Computed values

formula & symmetry & case & method & remark & isotropic ⁶⁷Zn hyperfine coupling a [MHz] & axial ⁶⁷Zn hyperfine coupling b (A∥ = a + 2b) [MHz] \\
\hline
wurtzite AlN & P63mc & Zn on Al's site next to a vacancy of Al, charge 0, spin 1, about Cs symmetry, nucleus: Zn with 4 N at 1.98 to 2.04 Å, part of the defect, 3.16 Å from the atom with the most spin & DD-PBE0 on HSE06 geometries & the ground state is unsure; may be spin-contaminated; the isotropic part lacks core polarization & 10.1 & 1.12 \\
3C-GaP & - & pair made of H in an interstitial position and Zn incorporated on the Ga sublattice, charge -1, spin 1/2, about Cs symmetry, nucleus: Zn with 4 P at 2.33 to 2.42 Å and 1 H at 2.44 Å, part of the defect, 3.89 Å from the atom with the most spin & DD-PBE0 on HSE06 geometries & this charge is never the stable one; the isotropic part lacks core polarization & 35.3 & 2.08 \\
bixbyite In2O3 & Ia-3 & pair made of Zn incorporated on the In sublattice and N incorporated on the O sublattice, charge +1, spin 1/2, on the In site with 6 O at a mean 2.19 Å, about C1 symmetry, nucleus: Zn with 5 O at 2.02 to 2.15 Å, part of the defect, 2.34 Å from the atom with the most spin & PBEsol on HSE06 geometries & the isotropic part lacks core polarization & -14.1 & -2.95 \\
zincite (ZnO) & - & Te incorporated on the O sublattice, charge +1, spin 1/2, about C1 symmetry, nucleus: Zn with 3 O at 1.93 to 1.94 Å and 1 Te at 2.53 Å, 2.53 Å from the atom with the most spin & HSE06 & the isotropic part lacks core polarization & -9.20 & 3.06 \\